{"compound": "brandtite Ca2Mn(AsO4)2·2H2O", "method": "r²SCAN+U+rVV10", "net spin moment [Bohr magnetons per atom]": 0.00}
{"compound": "FeW2O6", "space_group": "P42/mnm, #136", "method": "DFT-r2SCAN", "net spin moment [Bohr magnetons per atom]": 0.00}
{"compound": "TaNbW2Co3", "space_group": "P6/mmm, #191", "method": "DFT-r2SCAN", "net spin moment [Bohr magnetons per atom]": 0.00}
{"compound": "layered LiVO2", "method": "r²SCANh", "net spin moment [Bohr magnetons per atom]": 0.00}